Computed values

formula  symmetry  system  method  remark  result
HfO2 (polar orthorhombic, No. 29) doped with Nb on 3.12% of cation sites and N on 1.56% of anion sites  -  stress-free, one Hf31NbO63N SQS, most favourable unconstrained ferroelectric reversal path identified in a cell of 32 f.u.  r²SCAN  not checked against measurements  transition-state energy for polarization switching, relative to the initial polar state 65.0 meV per formula unit
rhodium (Rh)  Fm-3m, #225  random distribution of P on the Rh sublattice, 12.0 defects per 100 lattice sites  r²SCAN on PBEsol geometries  many defects may have changed form on relaxing  DOS at EF 1.1 states/(eV atom)
0.5 ML O(3-fold hollow)/W(110)-(2×1)  -  surface O atom (bonded to 3 W; level with the surface's top heavy atom; one of 8 alike)  PBEsol ΔSCF on r²SCAN+rVV10 geometries  its lab check passed, but had no case like this  Fermi-referenced O 1s XPS binding energy calibrated to a single measured peak 530.75 eV
aqueous cleavage of the Sn-O bond of Sn(OH)3-OIn(OH)2(H2O) (a cluster model of an oxide of In, Ga, Zn or Sn, such as IGZO or ITO) by water  -  hydrolysis pathway, in pure water, 3 extra water molecules treated explicitly  ωB97M-V/SMD//B3LYP-D4  this method missed its lab check; includes the metal's uptake of water; the metal may hold too few waters; forms with a further bridge, which can be much lower, were left out  electronic energy of the reactant complex relative to the isolated reactants -162.1 kJ mol⁻¹; classical barrier height for Sn–O bond rupture relative to separated reactants -112.6 kJ mol⁻¹; Eel(product complex) − Eel(separated reactants) -121.6 kJ mol⁻¹
Cu(100) with 3.9 F per nm² on its terrace  -  etch step *CuF + *F → CuF2(g) (the Cu is an adatom, and takes F from the terrace), 1.01 nm² cell  rev-vdW-DF2//r²SCAN+rVV10  not checked against measurements  ΔEr for forming the adsorbed products, before they desorb -0.25 eV
initially bare NiAl(110), after adsorbing 8.7 Br per nm²  -  removal of one surface atom as Ni(g), 0.92 nm² cell  r²SCAN+rVV10  not checked against measurements; an upper bound  energy cost of removal at the easiest site found, with any ligands abstracted from the surface 5.36 eV
amorphous phase of InGaZnO4 (3 K/ps quench)  -  Ga atom (bonded to 4 O; 3.95 Å from the defect) at an O vacancy (charge +2; the missing O was bonded to 2 In, 1 Ga and 1 Zn; nearest metals In at 2.3 Å, Zn at 2.4 Å, In at 2.4 Å, Ga at 2.7 Å and Zn at 3.2 Å)  LAK on r²SCAN geometries  such values missed their lab check; a learned potential made the glass  ⁷¹Ga quadrupolar coupling constant C_Q -22.2 MHz
TaN(001)/m-HfO2(001)/TaN(001) stack  -  Ta atom (bonded to 5 N at 2.29 to 2.37 Å, 1 Ta at 2.82 Å and 1 Hf at 3.16 Å; in the electrode's outer plane) in a stack  r²SCAN  one small model of the interface; the stack has a lower, rebuilt form  ground-state net Bader charge on the tantalum atom 1.10 e
the gas-phase dissociative ionization e⁻ + Sn(SiH3)3 → Sn(SiH3)2 + SiH3⁺ + 2 e⁻  -  -  B2GP-PLYP-D3(BJ)//ωB97X-D3(BJ)  not checked against measurements  thermochemical threshold Eth(0 K) 10.00 eV
single gas-phase pair of neutral Ar and Ba atoms  -  energy: CM frame, scattering: classical, potential: repulsive part, state: lowest found  scalar-relativistic LDA  not checked against measurements  momentum-transfer cross section at 100 eV 5.08 Å²; momentum-transfer cross section at 300 eV 2.95 Å²; momentum-transfer cross section at 1000 eV 1.43 Å²; momentum-transfer cross section at 3000 eV 0.699 Å²
initially clean Ge(100)-p(2×2) with buckled dimers after adsorption of 3.1 H atoms per nm²  -  periodic surface cell, 1.28 nm² in area  r²SCAN+rVV10  -  broken backbonds per supercell 0.0
surface reaction CCHCHC* + O* ⟶ CCHCC* + OH* on the Mo(110) slab  -  -  r²SCAN+rVV10//rev-vdW-DF2  the same calculation in rev-vdW-DF2 missed its lab check  activation barrier with respect to the separately adsorbed reactants 2.37 eV
self-diffusion within the plane of the (10-12)[1-210] symmetric tilt grain boundary of Ru (hcp)  -  -  RPBE  the same calculation in r2SCAN missed its lab check; may depend on the cell's width  Ru self-interstitial migration energy along [10-1-1] 1.22 eV
amorphous InGaZnO4 capped with amorphous Al2O3  -  O atom (bonded to 1 H at 0.99 Å, 2 Zn at 2.03 to 2.06 Å and 1 In at 2.23 Å; bonded to the added H; 3.0 Å into the amorphous InGaZnO4 from the interface) at interstitial H (charge +1; 2.2 Å into the amorphous InGaZnO4 from the interface) in a stack  PBEsol ΔSCF on HSE06 geometries  atoms' shifts narrowly missed their lab check; one small model of the interface; includes a wider rearrangement of the stack  O 1s core-level shift with respect to the mean binding energy in the interior of a-InGaZnO4 without the defect 1.68 eV; oxygen 1s chemical shift excluding final-state screening, referred to the average photoemission line inside the amorphous InGaZnO4 film without the defect 1.06 eV; screening contribution to the O 1s binding-energy shift with respect to the average inside the a-InGaZnO4 without the defect 0.62 eV
TiCl4 on amorphous Ta2O5 with 4.7 OH/nm²  -  molecularly adsorbed at 0.79 per nm²  HSE06-D3//r²SCAN+rVV10  not checked against measurements; distant slab atoms move, so it may depend on the cell's size; one small patch, and a learned potential made the glass; the surface is metastable, as it has a lower form  Ead (negative values indicate attraction to the surface) -1.64 eV
single gas-phase pair of neutral Ar and Nb atoms  -  lowest-energy electronic solution found, classical scattering integral over the repulsive part of the pair potential, Ar impact on Nb at rest, energy as E_lab  scalar-relativistic r²SCAN  not checked against measurements  nuclear stopping cross-section Sn(E) at E = 143 eV 251 eV Å²; nuclear stopping cross-section Sn(E) at E = 429 eV 448 eV Å²; nuclear stopping cross-section Sn(E) at E = 1430 eV 751 eV Å²; nuclear stopping cross-section Sn(E) at E = 4290 eV 1080 eV Å²
gas-phase reaction SiH2Br2 → SiH2Br + Br  -  -  a collision-limit estimate on ωB97M(2)//PBE0-D3(BJ)  not checked against measurements  maximum possible log10 k∞ at 200 °C, k∞ in s⁻¹ -25.7; maximum possible log10 k∞ at 300 °C, k∞ in s⁻¹ -18.3; maximum possible log10 k∞ at 400 °C, k∞ in s⁻¹ -13.0
gaseous cyclo[C(CHCH3)CHCHCHCH]  -  10 Pa diluted in 100 Pa N2  unimolecular rate theory on PBE0-D3(BJ)  the same calculation in ωB97M-V missed its lab check on main-group rates; faster routes may be missing  decadic logarithm of the maximum total rate coefficient for single-step unimolecular decomposition in s⁻¹ at 100 °C -28.2; decadic logarithm of the maximum total rate coefficient for single-step unimolecular decomposition in s⁻¹ at 200 °C -18.7; decadic logarithm of the maximum total rate coefficient for single-step unimolecular decomposition in s⁻¹ at 300 °C -12.5; decadic logarithm of the maximum total rate coefficient for single-step unimolecular decomposition in s⁻¹ at 400 °C -8.1; T(k_tot,upper = 0.01 s⁻¹) for one-step unimolecular decomposition 615 °C
amorphous multicomponent oxide with In, Ga and Zn cations in a mole ratio of 1:1:4  -  In atom (neighbours O at 2.07, 2.12, 2.14, 2.16 and 2.26 Å; nearest metal Zn at 2.99 Å; 2.5 Å from the defect) at an O vacancy holding two H (charge +1; as two H on metals; the missing O was bonded to 2 In and 2 Zn; nearest metals Zn at 2.0 Å, In at 2.0 Å, Zn at 2.2 Å, In at 2.9 Å and Ga at 3.0 Å)  HSE06 on r²SCAN geometries  a learned potential made the glass; the structure isn't a minimum in HSE06; this form is never the stable one in HSE06  s-orbital spin population in the atom's PAW sphere -0.003 electrons; p-orbital spin population in the atom's PAW sphere -0.004 electrons; local d spin magnetization in the PAW sphere 0.001 electrons
ZrCl4 adsorbed on Si0.5Ge0.5(100)-(2×1), with one H on each dimer atom  -  coverage 0.82 per nm², intact  ωB97M-V//r²SCAN+rVV10  not checked against measurements; one random arrangement of the alloy  Ead (negative values indicate attraction to the surface) -0.65 eV
the gas-phase dissociation Te(NMe2)2 → Te(NMe2) + NMe2  -  -  r²SCAN-D4//ωB97X-D3(BJ)  not checked against measurements  bond dissociation energy (BDE) at 0 K 1.47 eV
reaction HCl* + O* → OH* + Cl* on Ni/Si-terminated NiSi(111) precovered with 10.4 O per nm²  -  slab area 1.16 × 10⁻¹⁴ cm² per cell  harmonic transition-state theory on r²SCAN+rVV10//rev-vdW-DF2  the same calculation in rev-vdW-DF2 missed its lab check on clean surfaces' barriers; the surface itself rearranges; the layer rearranges into a lower form than its reference; an adsorbed state may be short-lived; the layer has a lower arrangement that the search missed; the layer rearranges into a higher form than its reference, and a lower one may exist; the search may have missed a lower arrangement of the layer; may include a further rebuilding of the surface  log10(k_rev/s⁻¹) at 300 °C, per site at unit coverages 6.8
intermediate in the aqueous cleavage of the Si-C bond of Si(OH)2-CH2 in the ring Si(OH)2CH2(SiH2CH2)2 (a cluster model of SiC or SiCO) by F⁻  -  3 further explicit waters, etchant at 1 mol/L, associative path; at this point: adduct  B3LYP-D4/C-PCM  -  distance between the central Si and the leaving C 1.888 Å; d(Si–F) of the new bond 1.866 Å; bond angle between the newly attached and departing groups 90 deg
β-Si3N4(0001) with a mixed termination of 6.0 NH2 nm⁻² and 6.0 NH nm⁻²  -  etch step (*N)2(*NH)Si(OH) + HF(g) → (*N)(*NH)SiF(OH) + *NH (HF breaking the Si-N back bond (to *N)), simulation box with 1.50 nm² in-plane area  transition-state theory on HSE06-D3(BJ)//r²SCAN+rVV10 with a CCSD(T) cluster correction  r2SCAN+rVV10 missed its lab check on barriers; a higher saddle may lie on the way  log10 of the rate of passage through the TS in s⁻¹ per free site from the gas-phase reactant at 1 Torr and 250 °C -12.4; log10 of the rate of passage through the TS in s⁻¹ per free site from the gas-phase reactant at 1 Torr and 600 °C -6.5; log10 of the forward rate constant (s⁻¹) at 25 °C, starting from the adsorbed reactant -24.2; log10 of the forward rate constant (s⁻¹) at 250 °C, starting from the adsorbed reactant -8.5; log10 of the forward rate constant (s⁻¹) at 600 °C, starting from the adsorbed reactant -0.1